First-principles data

We ran r²SCAN with semicore states on an O atom (bonded to 1 In, 1 Ga and 2 Zn at 1.89 to 2.42 Å) in amorphous InGaZnO4 of low density (5.53 g/cm³) (defect-free, quenched sample 1) (remark: such values missed their lab check; a learned potential made the glass) and found that its C_Q(¹⁷O) is -3.09 MHz.